Calculated properties

1. amorphous InGaZnO4 (cooled at 3 K/ps), O atom (neighbours Ga at 1.92 Å (which has 5 O), Zn at 1.97 Å (3 O), In at 2.30 Å (5 O), In at 2.37 Å (6 O); 3.67 Å from the defect) at an O vacancy (charge +2; the missing O was bonded to 1 In, 1 Ga and 1 Zn; nearest metals Zn at 2.3 Å, Zn at 2.8 Å, Ga at 3.0 Å, Ga at 3.0 Å and In at 3.2 Å): HSE06 on r²SCAN geometries (remark: such values missed their lab check; a learned potential made the glass) ¹⁷O C_Q 2.25 MHz, EFG asymmetry parameter η 0.56